## perovskite cell of 8 SrHfO3 units with 1 of its strontium atoms replaced by magnesium, stress-free, space group Pm, pseudocubic axes a ≤ b ≤ c
PBEsol on r²SCAN+rVV10 geometries results
remark: not checked against measurements
mean Born effective charge of Hf along a: 5.73 e
mean Born effective charge of Hf along b: 5.58 e
mean Born effective charge of Hf along c: 5.63 e
mean Born effective charge of O along a: -2.73 e
mean Born effective charge of O along b: -2.67 e
mean Born effective charge of O along c: -2.69 e